ScLiI$_{4}$ (space group C2/m), sheet, thickness of 4 layers | HSE06+D3 | calculated energy band gap 2.63 eV
Au$_{6}$PdMg$_{2}$ (space group C2/m), (010) surface plane, 7.9 Å thick layer | DFT (PBEsol) (remark: doubtful) | electronic density of states near the Fermi level (within about 0.2 eV) 0.350 states/eV per atom
Zn$_{5}$PtLa$_{6}$ (space group C2/m) | HSE06 hybrid DFT | electronic density of states near the Fermi level (within about 0.4 eV) 0.655 states/eV per atom
ZnCN$_{2}$ (space group I$\bar{4}$2d), (110) surface plane, 15.5 Å thick layer | HSE06 hybrid DFT | electron affinity (EA) 2.47 eV
BiAlTe3 (space group P21/m), (001) surface, 21.4 Å film | r2SCAN+D3(BJ)-ATM | electron affinity (EA) 4.01 eV
hexagonal NbB$_{2}$, Ba$_{\mathrm{Nb}}$, on 1 of 8 sublattice sites | r2SCAN meta-GGA | substitution energy 7.58 eV
Bi$_{2}$SrLi$_{4}$ (space group R$\bar{3}$m), (11$\bar{2}$0) surface plane, 4.8 Å thick layer | r2SCAN+rVV10 | calculated energy band gap 0.92 eV
Cu$_{3}$Ag$_{5}$ (space group I4mm), (100) surface plane, 5.9 Å thick layer | WC (remark: doubtful: it includes the strain energy of another functional's geometry) | specific surface energy 1.42 J/m2